Computed values

trigonal AgF6MgRh (P-31c), absolute temperature 300 K / r²SCAN / phonon thermal conductivity 2.1 W/mK / κ_L (isotopically pure) 2.1 W/mK / lattice thermal conductivity at a grain size of 100 nm 1.8 W/mK / lattice heat diffusivity 0.85 mm²/s / isochoric heat capacity per unit volume 2.50 MJ/(m³ K) / anharmonic linewidth/frequency (heat-capacity-weighted, %) 2.5
tetragonal HfO4Sn (I-4m2), absolute temperature 600 K / r²SCAN / κ_lat (a axis) 11 W/mK / phonon thermal conductivity along b 11 W/mK / c-axis phonon thermal conductivity k_ph 5.6 W/mK
Sr3MgGeN4 (Pnna), at 600 K / r²SCAN / κ_lat (a axis) 2.1 W/mK / phonon thermal conductivity along b 2.3 W/mK / c-axis phonon thermal conductivity k_ph 1.7 W/mK
orthorhombic CuHfS3Tl (Cmcm), absolute temperature 300 K / r²SCAN / κ_lat (a axis) 2.3 W/mK / phonon thermal conductivity along b 0.37 W/mK / c-axis phonon thermal conductivity k_ph 2.0 W/mK
monoclinic CaF4Mg (C2/c), absolute temperature 300 K / r²SCAN / κ_lat (a axis) 4.9 W/mK / phonon thermal conductivity along b 3.5 W/mK / c-axis phonon thermal conductivity k_ph 4.8 W/mK
trigonal CeLi3Sb2 (P-3m1), absolute temperature 600 K / r²SCAN / phonon thermal conductivity 2.1 W/mK / κ_L (isotopically pure) 2.1 W/mK / lattice thermal conductivity at a grain size of 100 nm 1.7 W/mK / lattice heat diffusivity 1.2 mm²/s / isochoric heat capacity per unit volume 1.77 MJ/(m³ K) / anharmonic linewidth/frequency (heat-capacity-weighted, %) 6.7
ZnGaCrO4 (Imma), at 600 K / r²SCAN+U / κ_lat (a axis) 12 W/mK / phonon thermal conductivity along b 13 W/mK / c-axis phonon thermal conductivity k_ph 12 W/mK
orthorhombic CdCu2Se2SiTe2 (Fmm2), absolute temperature 300 K / r²SCAN+rVV10 / κ_lat (a axis) 3.5 W/mK / phonon thermal conductivity along b 3.4 W/mK / c-axis phonon thermal conductivity k_ph 2.8 W/mK